1. reaction RhCp(CO)2* → Rh(CO)2* + (Cp)* on Rh(211) precovered with 1.7 (Cp) per nm², in-plane cell area 1.78 nm²: harmonic transition-state theory on RPBE//rev-vdW-DF2 (remark: the layer rearranges into a higher form than its reference, and a lower one may exist; the search may have missed a lower arrangement of the layer; may be too fast, as any rise to the separated fragments isn't counted) log₁₀ of the reaction probability per gas-surface collision at 300 °C, without blocking by the layer 0.0
2. amorphous multicomponent oxide with In, Ga and Zn cations in a mole ratio of 1:3:6, O atom (bonded to 1 In and 3 Zn; 3.96 Å from the defect) at interstitial H (charge -1; as a hydroxyl; nearest metals Zn at 2.4 Å, In at 2.6 Å, Ga at 2.6 Å, Ga at 2.6 Å and Zn at 2.7 Å): LAK on r2SCAN geometries (remark: such values missed their lab check; a learned potential made the glass; metals trap two of the electrons, and in HSE06 such forms are almost never as stable as charge +1) ¹⁷O quadrupolar coupling constant C_Q 2.75 MHz
3. amorphous ternary oxide containing indium and zinc in a mole ratio of 2 to 1, H atom (neighbours Zn at 1.74 Å (which has 3 O), In at 1.85 Å (4 O); nearest O at 2.65 and 2.78 Å) at interstitial H (charge -1; as H on metal; nearest metals Zn at 1.7 Å, In at 1.9 Å, Zn at 2.8 Å, Zn at 3.0 Å and Zn at 3.4 Å): HSE06 on r2SCAN geometries (remark: such values missed their lab check, which had only other elements; a learned potential made the glass; usually not the lowest form at this charge; includes a lasting rearrangement of the glass) C_Q(²H) 0.065 MHz, η (EFG) 0.25
4. luzonite Ga3AlAs4 [P-43m], Y on Ga's site, an ordered alloy, in the growth that favours it most, with chemical potentials relative to the elements of -2.73 eV for Y and 0 eV for Ga: r2SCAN with HSE06 band edges (remark: the defect may not keep this charge in a larger cell; not checked against measurements) defect formation energy ΔHD,q (q = +1, EF = EV) 2.81 eV, defect formation energy ΔHD,q (q = -1, EF = EV) 4.58 eV
5. amorphous Ga-Zn oxide (Ga:Zn = 1:5), O atom (bonded to 4 Zn; 3.58 Å from the defect) at an O vacancy holding one H (charge +1; as H on metal; the missing O was bonded to 2 Ga and 1 Zn; nearest metals Ga at 1.9 Å, Ga at 2.0 Å, Zn at 2.6 Å, Zn at 3.0 Å and Zn at 3.4 Å): HSE06 on r2SCAN geometries (remark: such values missed their lab check; a learned potential made the glass) ¹⁷O quadrupolar coupling constant C_Q -1.59 MHz
6. tetragonal SrTiO₃, osmium-for-titanium substitution, spin-polarized, total moment 0 μB at charge state +4 and 1 μB at charge state +3: HISS (remark: an unsure charge correction; depends on the cell's size; may include a distortion of the host itself; such values missed their lab check) structural relaxation energy of the q = +4 state from the atomic positions of the q = +3 state 0.85 eV, HR factor, q = +4, starting at the q = +3 geometry 16, effective phonon energy at charge +4, +4/+3 configuration coordinate 42 meV, structural relaxation energy of the q = +3 state from the atomic positions of the q = +4 state 0.88 eV, HR factor, q = +3, starting at the q = +4 geometry 17, effective phonon energy at charge +3, +4/+3 configuration coordinate 42 meV
7. bilayer of GaSe-type Ga2SSe (S-Ga-Ga-Se from the bottom) sliding from AbbA BaaB to AbbA CbbC stacking, registry given bottom first, anions in caps: r2SCAN+rVV10 in-plane lattice constant held at the single-layer value 3.664 angstrom
8. solid Au(C9H18N2)(hmds) (C9H18N2 has SMILES CC(C)N1[C-]=[N+](C(C)C)CC1), molecular crystal, space group C2/c, 2 formula units per primitive cell: r2SCAN+rVV10//rev-vdW-DF2 (remark: the same calculation in rev-vdW-DF2 missed its lab check on differences between like compounds) latent heat of sublimation at 298 K 146.6 kJ mol⁻¹